Calculated properties

Task: estimate the r2SCAN+rVV10 result for CsK2BAs2 (C2/c).
Answer: electron effective mass along [010] 0.40 m₀, electron effective mass in a direction tilted 9 degrees from the perpendicular to the ab plane 0.50 m₀ and electron effective mass at 9° from the a axis 0.62 m₀

Q: What does r2SCAN+rVV10 give for AuInSe2 (P-421m)?
A: The in-plane electron effective mass m*ab is 0.92 m₀ and the effective mass of electrons along the crystallographic c axis is 1.4 m₀.